Simulation summary

formula	system	theory	remark	result
an O vacancy in amorphous InGaZnO4	168-atom sample no. 8	DD-PBE0	a learned potential made the glass; not checked against measurements; corrected for the glass's own relaxation	E_CBM − ε(+2/0), each charge state in its own ground-state site 0.30 eV
Ga on B's site beside a vacancy of N in free-standing monolayer h-BN	-	r2SCAN+rVV10 with spin–orbit coupling	the conduction band edge is a weakly bound state; such values missed their lab check	charge-state transition level (1+/0) under the CBM 3.97 eV; charge-state transition level (0/1-) under the CBM 1.43 eV
interstitial molecular O2 in amorphous indium gallium oxide (In:Ga = 1:5)	void-adjacent site where it sits as triplet O2 in charge state 0, neither O bonded to a metal	DD-PBE0	a learned potential made the glass; not checked against measurements, and a related check on crystals missed; one site in one model	charge-state transition level (0/1-) under the CBM 1.56 eV
interstitial O in amorphous In-Ga-Zn oxide (In:Ga:Zn = 1:1:2)	at a site where it rests at charge 0 as a peroxide ion, with O bonded to Zn at 1.98 Å, In at 2.30 Å, In at 2.33 Å, and O bonded to Zn at 2.05 Å, Zn at 2.30 Å	DD-PBE0	a learned potential made the glass; not checked against measurements, and a related check on crystals missed; one site in one model	charge-state transition level (0/2-) under the CBM 1.75 eV; charge-state transition level (0/2-) referenced to the VBM 1.66 eV
V_O in a-In-Ga-Zn-O (In:Ga:Zn = 1:3:2)	168-atom model no. 7	r2SCAN	a learned potential made the glass; not checked against measurements; the RPA puts such levels lower in energy	E_CBM − ε(+2/0), each charge state in its own ground-state site 0.25 eV
interstitial O2 in an amorphous In–Ga–Zn oxide with atomic ratio In:Ga:Zn = 1:1:4	mean of void-adjacent sites	HSE06	a learned potential made the glass; not checked against measurements, and a related check on crystals missed	charge-state transition level (0/2-) under the CBM 0.60 eV; charge-state transition level (0/1-) under the CBM 0.85 eV; charge-state transition level (1-/2-) under the CBM 0.35 eV
single N-for-O substitution in an amorphous oxide with cation composition In:Ga:Zn = 5:1:3	at an O site with original Zn–O bonds of 1.91 and 1.98 Å and In–O bonds of 2.16 and 2.23 Å	HSE06 (relaxed in HSE06)	a learned potential made the glass; not checked against measurements, and a related check on crystals missed; the RPA puts such levels lower in energy; one site in one model	charge-state transition level (1+/1-) under the CBM 0.89 eV
interstitial molecular O2 in amorphous indium gallium oxide (In:Ga = 1:2)	void-adjacent site where it sits as triplet O2 in charge state 0, neither O bonded to a metal	DD-PBE0	a learned potential made the glass; not checked against measurements, and a related check on crystals missed; one site in one model; includes a lasting rearrangement of the glass	charge-state transition level (0/2-) under the CBM 1.45 eV; charge-state transition level (1-/2-) under the CBM 1.33 eV
H_i defect in amorphous In-Ga-Zn oxide, cation ratio In:Ga:Zn = 5:1:6	162-atom model no. 3	HSE06 (relaxed in HSE06)	a learned potential made the glass; not checked against measurements; the RPA puts such levels lower in energy	E_CBM − ε(+1/-1) for the lowest-energy site at each q (hydride only at q = -1) -1.05 eV; E_CBM − ε(+1/-1), each charge state in its own ground-state site -0.71 eV
single N-for-O substitution in an amorphous oxide with cation composition In:Ga:Zn = 2:1:1	O site originally coordinated by Zn (1.98 Å) and three In (2.07, 2.15 and 2.28 Å)	HSE06 (relaxed in HSE06)	a learned potential made the glass; not checked against measurements, and a related check on crystals missed; one site in one model	charge-state transition level (1+/0) under the CBM 0.16 eV; charge-state transition level (0/1-) under the CBM 1.09 eV; charge-state transition level (1+/1-) referenced to the VBM 1.71 eV; charge-state transition level (1+/0) referenced to the VBM 2.17 eV; charge-state transition level (0/1-) referenced to the VBM 1.24 eV
substitutional nitrogen impurity (N_O) in an amorphous oxide of Ga and Zn in the atomic ratio 1:5	on the site of a host O formerly bound to Zn (1.89 Å), Zn (1.94 Å), Zn (1.96 Å) and Zn (2.19 Å)	DD-PBE0	a learned potential made the glass; not checked against measurements, and a related check on crystals missed; one site in one model	charge-state transition level (1+/1-) under the CBM 1.34 eV; charge-state transition level (1+/1-) referenced to the VBM 2.32 eV
an O vacancy holding one H in amorphous In-Zn oxide (In:Zn = 5:1)	mean over sites	HSE06	a learned potential made the glass; not checked against measurements; the RPA puts such levels lower in energy; leaves out sites that trap nothing, so probably too deep for the whole film; some of its traps are shallow in r2SCAN, and may ionise in a larger cell	charge-state transition level (1+/1-) under the CBM -1.12 eV; EC − ε(+1/-1) after any downhill hop in each charge state -1.32 eV
H_i defect in amorphous In-Ga-Zn oxide, cation ratio In:Ga:Zn = 2:2:1	168-atom model no. 4	HISS	a learned potential made the glass; not checked against measurements	E_CBM − ε(+1/-1) for the lowest-energy site at each q (hydride only at q = -1) -0.33 eV; E_CBM − ε(+1/-1), each charge state in its own ground-state site 0.15 eV
interstitial molecular O2 in amorphous indium gallium oxide (In:Ga = 3:1)	at a site beside a void where it rests at charge 0 as a triplet O2 molecule, with O bonded to In at 2.57 Å, and O bonded to In at 2.47 Å	r2SCAN	a learned potential made the glass; not checked against measurements, and a related check on crystals missed; one site in one model	charge-state transition level (0/2-) under the CBM 0.44 eV; charge-state transition level (0/1-) under the CBM 0.49 eV; charge-state transition level (1-/2-) under the CBM 0.40 eV
interstitial molecular O2 in amorphous indium zinc oxide (In:Zn = 1:1)	void-adjacent site where it sits as triplet O2 in charge state 0, neither O bonded to a metal	HISS	a learned potential made the glass; not checked against measurements, and a related check on crystals missed; one site in one model	charge-state transition level (0/2-) under the CBM 0.52 eV; charge-state transition level (0/1-) under the CBM 0.33 eV; charge-state transition level (1-/2-) under the CBM 0.71 eV
substitutional fluorine impurity (F_O) in an amorphous oxide of In and Zn in the atomic ratio 1:5	on the site of a host O formerly bound to Zn (1.94 Å), Zn (1.94 Å), Zn (2.03 Å) and Zn (2.14 Å)	HISS	a learned potential made the glass; not checked against measurements; one site in one model	charge-state transition level (1+/1-) under the CBM -0.44 eV